Calculated properties

Al$_2$Ge (No. 194) | rVV10 | DOS near E$_F$ (about ±0.2 eV): 0.280 states/eV per atom
HfSrN$_2$ (No. 129) | r2SCAN+SOC | volume: 16.6 Å3/atom
In$_2$STe$_2$ (No. 109) | BLYP (remark: doubtful: it includes the strain energy of another functional's geometry) | E$_f$: -0.39 eV/atom
CdHgZn2Te4 (P-4m2) | SevenNet-l3i5 (machine-learned potential) | E$_f$: -0.39 eV/atom
Mg$_4$Co$_2$Fe (No. 139) | DFT-r2SCAN (remark: doubtful: it relaxed to a cell whose proportions differ from the given one's by over 8%) | DOS near E$_F$ (about ±0.2 eV): 0.308 states/eV per atom | spin polarization near E$_F$: -6.30 % | Hill shear modulus: 39.25 GPa | VRH-averaged elastic modulus E: 97.89 GPa | elastic tensor component C$_{11}$: 116.4 GPa | elastic tensor component C$_{12}$: 21.11 GPa
CsRb2Na3P2 (R-3m) | DFT-PBEsol | E$_f$: -0.23 eV/atom
HgMg$_5$O$_6$ (No. 38) | BLYP+D3(BJ) | calculated lowest direct band-gap energy E$_{dir}$: 1.488 eV
Sc$_2$SeTe (No. 166) | PET-OMat-S (machine-learned potential) (remark: without LO-TO splitting) | highest-frequency Γ mode without LO–TO splitting: 238 cm-1
Sn$_4$AuAgMg$_2$Ba$_4$ (No. 44) | HSE12s | volume: 33.8 Å3/atom
RhMnTiGe (No. 216), -0.8% (001) biaxial strain | HISS | calculated band gap E$_g$: 1.23 eV
Na3N (Pm-3m) | rev-vdW-DF2 | DOS near E$_F$ (about ±0.2 eV): 0.677 states/eV per atom | avg. Fermi velocity v$_F$: 1.304 10⁵ m/s
Zn$_4$BeMgS$_6$ (No. 156) | LAK (remark: doubtful: it includes the strain energy of another functional's geometry) | E$_f$: -1.19 eV/atom
L10 FeNi, +3% strain along [100], no Poisson relaxation | EAM (force field) | lowest zone-center optical phonon frequency (negative if imaginary): 331.5 cm-1
ZnCa$_4$ (No. 139) | DFT-PBEsol | lowest zone-center optical phonon frequency (negative if imaginary): 67.52 cm-1
SnIrSe$_4$ (No. 12), +0.8% (100) biaxial strain | HSE06+D3(BJ) | calculated band gap E$_g$: 0.00 eV
MgHe$_2$TiF$_6$ (No. 225) | DFT-PBEsol | bulk elastic modulus: 83 GPa
Cd$_2$OSe (No. 62), lattice fixed to that of Cd$_2$OS | DFT-HSE06 | calculated lowest direct band-gap energy E$_{dir}$: 0.440 eV
Al4PAsSb2 (I-42m) | DFT (LDA) | E$_f$: -0.33 eV/atom
CdHg2Zn2Te5 (R3m) | DFT-r2SCAN | lowest zone-center optical phonon frequency (negative if imaginary): 17.94 cm-1
Ba2SrCaS4 (P2/m) | WC | calculated band gap E$_g$: 1.99 eV
NiSr$_2$BaO$_4$ (No. 15), under 7.5 GPa pressure | DFT-HSE06 | net magnetic moment μ: 0.25 μB/atom
TiAuAl (P63/mmc) | DFT-PBEsol (remark: without LO-TO splitting) | highest-frequency Γ mode without LO–TO splitting: 332 cm-1
V$_5$Ta (No. 65) | MACE-MPA-0 (machine-learned potential) | lowest zone-center optical phonon frequency (negative if imaginary): 119.8 cm-1
Bi2Te5 (C2/m) | rVV10 | ω$_{max}$(Γ) of the simulation cell: 136.9 cm-1